Calculated properties

| Compound | Space group | Case | Functional | Remark | Result |
|---|---|---|---|---|---|
| GePt3 | C2/m | - | DFT (PBEsol) | - | DOS near EF (about ±0.4 eV) 0.347 states/eV per atom |
| TaFe4Rh | F-43m | Ni substituting for Fe, 1 in 16 | r2SCAN meta-GGA | - | DOS near EF (about ±0.4 eV) 0.821 states/eV per atom; spin polarization near the Fermi level -36.61 %; total spin moment ms of the cell 35.34 μB; highest spin moment of any atom 2.452 μB |
| Pt9SbY2 | P4/mmm | - | DFT (PBEsol) | - | DOS near EF (about ±0.4 eV) 0.499 states/eV per atom |
| AsInPd3 | P1 | neutral palladium vacancy defect (site 6 of 6), 30-atom cell | HSE06 hybrid DFT | - | DOS near EF (about ±0.4 eV) 0.314 states/eV per atom |
| D022 TaPd3 | I4/mmm | Ag substituting for Ta, 1 in 9 | r2SCAN+rVV10 | - | DOS near EF (about ±0.4 eV) 0.432 states/eV per atom |
| Sc4Rh2CoPd | R-3m | neutral B interstitial, 32-atom cell | r2SCAN meta-GGA | doubtful: a missing or small moment may come from starting with too little spin, or none | DOS near EF (about ±0.4 eV) 0.577 states/eV per atom |
| C2SSbZr4 | P-6m2 | - | r2SCAN meta-GGA | - | DOS near EF (about ±0.4 eV) 0.368 states/eV per atom |
| VIn3O6 | R3 | - | DFT (PBEsol) | - | DOS near EF (about ±0.4 eV) 0.367 states/eV per atom; spin polarization near the Fermi level 93.67 %; highest spin moment of any atom 1.694 μB; enthalpy of mixing ΔH_mix from the R-3c end members In2O3 and V2O3 70.21 meV/atom |
| Ag3SiTe4 | Pmn21 | neutral silver vacancy defect (site 1 of 2), 32-atom cell | r2SCAN meta-GGA | - | DOS near EF (about ±0.4 eV) 0.562 states/eV per atom |
| V3Co2Ga2 | R-3m | Ta substituting for V (next to 4 Co, 6 Ga and 4 V), 1 in 12 | r2SCAN+rVV10 | doubtful | DOS near EF (about ±0.4 eV) 0.612 states/eV per atom; spin polarization near the Fermi level 20.50 %; total spin moment ms of the cell 10.52 μB; highest spin moment of any atom 1.248 μB |
| MoNbSSe3 | Pmm2 | phosphorus incorporated on the sulfur sublattice, 1 in 4 | DFT-LDA | - | DOS near EF (about ±0.4 eV) 0.552 states/eV per atom |
| RuWO5 | Pmma | neutral O vacancy (next to 2 Ru), 28-atom cell | r2SCAN meta-GGA | - | DOS near EF (about ±0.4 eV) 0.347 states/eV per atom |
| SnP2 | Pa-3 | - | HSE06 hybrid DFT | - | DOS near EF (about ±0.4 eV) 0.143 states/eV per atom |
| CuPd3Se6 | R3 | - | HSE06 hybrid DFT | - | DOS near EF (about ±0.4 eV) 0.309 states/eV per atom |
| AuGaLa6 | C2/m | - | DFT (PBEsol) | - | DOS near EF (about ±0.4 eV) 1.215 states/eV per atom |
| As2Rh2Y | P4/nmm | neutral yttrium vacancy defect, 30-atom cell | DFT (PBEsol) | - | DOS near EF (about ±0.4 eV) 0.571 states/eV per atom |
| Bi2Pd2Sr | P-1 | neutral strontium antisite on the bismuth site (4-fold site), 30-atom cell | BEEF-vdW | - | DOS near EF (about ±0.4 eV) 0.470 states/eV per atom |
| PtTe | R-3m | tin incorporated on the platinum sublattice, 12.5% Sn | r2SCAN meta-GGA | - | DOS near EF (about ±0.4 eV) 0.482 states/eV per atom |
| In2Ir | Fm-3m | neutral iridium self-interstitial, 24-atom cell | r2SCAN-L | - | DOS near EF (about ±0.4 eV) 0.431 states/eV per atom |
| Co3AgCu | Pm | - | GAM | - | DOS near EF (about ±0.4 eV) 1.059 states/eV per atom; spin polarization near the Fermi level -74.95 %; highest spin moment of any atom 1.884 μB |
| Y2AgZn3Ga4 | P-4m2 | Cd substituting for Zn (4-fold site), 1 in 12 | HSE06 hybrid DFT | - | DOS near EF (about ±0.4 eV) 0.303 states/eV per atom |
| alpha-O4Sr2V | - | platinum incorporated on the vanadium sublattice, 1 in 5 | MS-B86bl | - | DOS near EF (about ±0.4 eV) 0.169 states/eV per atom; spin polarization near the Fermi level 99.28 %; total spin moment ms of the cell 4 μB; highest spin moment of any atom 0.977 μB |
| Cu2Al3 | P-3m1 | Re substituting for Al (6-fold site), 1 in 18 | DFT (PBEsol) | - | DOS near EF (about ±0.4 eV) 0.326 states/eV per atom |
| CGe3Sn2 | Cm | gallium incorporated on the germanium sublattice (next to 1 Ge and 3 Sn), 1 in 18 | optB88-vdW | - | DOS near EF (about ±0.4 eV) 0.106 states/eV per atom |